Ba2Zn (I4/mmm), (103) surface, ending in Ba over Zn | r²SCAN+rVV10 | surface energy σ: 0.52 J m-2
CaNiGa2(100) surface (No. 63), terminated by CaNiGa2 over CaNiGa2 | DFT-r2SCAN | surface energy σ: 1.36 J m-2
G-type La2Si2O7(10-2) surface, terminated by La over 2 O | DFT-r2SCAN | surface energy σ: 0.82 J m-2
CaFeO2Cl (C2/m), (10-1) surface, ending in Cl over FeO2 | r²SCAN+U | surface energy σ: 0.62 J m-2